Simulation summary

Task: estimate the LAK with a full core hole on r2SCAN geometries result for an O atom (neighbours Ga at 1.83 Å (which has 4 O), Zn at 1.90 Å (3 O), In at 2.08 Å (6 O); 2.93 Å from the defect) at an O vacancy (charge 0; the missing O was bonded to 2 Ga and 2 Zn; nearest metals Ga at 1.5 Å, Ga at 1.6 Å, Zn at 2.5 Å, Zn at 3.3 Å and Zn at 3.6 Å) in InGaZnO₄ (amorphous, low density, 5.24 g/cm³) (1 eV broadening, energies calibrated against the measured ZnO peak) (remark: not checked against measurements; a learned potential made the glass).
Answer: O K-edge XAS peak cross-section (1st of 2 peaks) 0.81 Mb and maximum cross-section σ_max of O K-edge absorption peak 2 of 2 0.98 Mb

Q: What does r2SCAN with half a core hole give for an O atom (of a hydroxyl; neighbours Ga at 1.87 Å (which has 4 O), In at 2.17 Å (6 O); H at 0.983 Å; 0.98 Å from the defect) at interstitial H (charge +1; as a hydroxyl; nearest metals Ga at 2.3 Å, In at 2.6 Å, In at 2.8 Å, Ga at 3.1 Å and In at 3.2 Å) in amorphous In-Ga-Zn oxide (In:Ga:Zn = 2:1:1) (1 eV broadening, energy scale calibrated to ZnO's measured peak) (remark: not checked against measurements; a learned potential made the glass; includes a lasting rearrangement of the glass)?
A: The O K-edge XAS peak cross-section (1st of 2 peaks) is 1.45 Mb and the maximum cross-section σ_max of O K-edge absorption peak 2 of 2 is 1.17 Mb.

Task: estimate the r2SCAN with a full core hole result for an O atom (neighbours Ga at 1.81 Å (which has 4 O), Ga at 1.81 Å (4 O), Zn at 2.07 Å (4 O); 3.29 Å from the defect) at an O vacancy (charge +2; the missing O was bonded to 2 Ga and 1 Zn; nearest metals Ga at 1.6 Å, Ga at 2.0 Å, Zn at 2.0 Å, Zn at 3.0 Å and Zn at 3.4 Å) in amorphous gallium zinc oxide with an atomic Ga:Zn ratio of 1:1 (1 eV broadening, energies calibrated against the measured ZnO peak) (remark: not checked against measurements; a learned potential made the glass; includes a lasting rearrangement of the glass).
Answer: O K-edge XAS peak cross-section (1st of 2 peaks) 1.19 Mb and maximum cross-section σ_max of O K-edge absorption peak 2 of 2 0.44 Mb

Task: estimate the r2SCAN with a full core hole result for an O atom (neighbours Zn at 1.92 Å (which has 4 O), Zn at 1.99 Å (4 O), Zn at 2.06 Å (4 O), In at 2.28 Å (6 O)) in amorphous indium zinc oxide with an atomic In:Zn ratio of 1:2 (defect-free quenched configuration #5, spectral broadening 1 eV, measured ZnO peak used as the energy calibration standard) (remark: not checked against measurements; a learned potential made the glass).
Answer: O K-edge XAS peak cross-section (1st of 3 peaks) 1.10 Mb, maximum cross-section σ_max of O K-edge absorption peak 2 of 3 0.76 Mb and photoabsorption cross-section σ at the 3rd of 3 O K-edge peaks 0.43 Mb

Q: What does r2SCAN with half a core hole give for an O atom (neighbours Ga at 1.82 Å (which has 4 O), Zn at 2.00 Å (5 O), Zn at 2.01 Å (4 O), Zn at 2.41 Å (5 O)) in amorphous In-Ga-Zn oxide (In:Ga:Zn = 1:3:6) (defect-free, quenched sample 8, 1 eV broadening, energy scale calibrated to ZnO's measured peak) (remark: not checked against measurements; a learned potential made the glass)?
A: The O K-edge XAS peak cross-section (1st of 4 peaks) is 0.98 Mb, the maximum cross-section σ_max of O K-edge absorption peak 2 of 4 is 1.13 Mb, the photoabsorption cross-section σ at the 3rd of 4 O K-edge peaks is 0.56 Mb and the O K-edge XAS intensity at the top of peak 4 of 4 (as a cross section) is 0.52 Mb.

Q: What does LAK with a full core hole on r2SCAN geometries give for an O atom (neighbours Ga at 1.83 Å (which has 4 O), Ga at 1.87 Å (5 O), In at 2.06 Å (6 O)) in amorphous phase of In-Ga-Zn-O with 2:3:1 cation stoichiometry (defect-free quenched configuration #3, spectral broadening 1 eV, measured ZnO peak used as the energy calibration standard) (remark: not checked against measurements; a learned potential made the glass)?
A: The O K-edge XAS peak cross-section (1st of 4 peaks) is 1.00 Mb, the maximum cross-section σ_max of O K-edge absorption peak 2 of 4 is 0.88 Mb, the photoabsorption cross-section σ at the 3rd of 4 O K-edge peaks is 0.69 Mb and the O K-edge XAS intensity at the top of peak 4 of 4 (as a cross section) is 0.38 Mb.

Task: estimate the r2SCAN with half a core hole result for an O atom (neighbours Ga at 1.84 Å (which has 4 O), Ga at 1.88 Å (5 O), Ga at 1.94 Å (4 O)) in amorphous gallium zinc oxide with an atomic Ga:Zn ratio of 5:1 (defect-free quenched configuration #1, spectral broadening 1 eV, measured ZnO peak used as the energy calibration standard) (remark: not checked against measurements; a learned potential made the glass).
Answer: O K-edge XAS peak cross-section (1st of 3 peaks) 0.99 Mb, maximum cross-section σ_max of O K-edge absorption peak 2 of 3 1.03 Mb and photoabsorption cross-section σ at the 3rd of 3 O K-edge peaks 1.14 Mb

Q: What does r2SCAN with half a core hole give for an O atom (neighbours Ga at 1.89 Å (which has 5 O), Zn at 1.96 Å (4 O), Zn at 2.02 Å (4 O)) in amorphous phase of In-Ga-Zn-O with 2:1:3 cation stoichiometry (defect-free quenched configuration #1, spectral broadening 1 eV, measured ZnO peak used as the energy calibration standard) (remark: not checked against measurements; a learned potential made the glass)?
A: The O K-edge XAS peak cross-section (1st of 2 peaks) is 1.14 Mb and the maximum cross-section σ_max of O K-edge absorption peak 2 of 2 is 0.48 Mb.

Q: What does LAK with a full core hole on r2SCAN geometries give for an O atom (neighbours Ga at 1.88 Å (which has 4 O), In at 2.09 Å (5 O), In at 2.13 Å (5 O); 2.59 Å from the defect) at an O vacancy (charge +2; the missing O was bonded to 4 In; nearest metals In at 2.1 Å, In at 2.2 Å, In at 2.4 Å, In at 2.7 Å and In at 3.2 Å) in amorphous In-Ga oxide (In:Ga = 2:1) (1 eV broadening, energy scale calibrated to ZnO's measured peak) (remark: not checked against measurements; a learned potential made the glass)?
A: The O K-edge XAS peak cross-section (1st of 5 peaks) is 0.92 Mb, the maximum cross-section σ_max of O K-edge absorption peak 2 of 5 is 0.65 Mb, the photoabsorption cross-section σ at the 3rd of 5 O K-edge peaks is 0.71 Mb, the O K-edge XAS intensity at the top of peak 4 of 5 (as a cross section) is 0.60 Mb and the O K-edge XAS intensity at the top of peak 5 of 5 (as a cross section) is 0.35 Mb.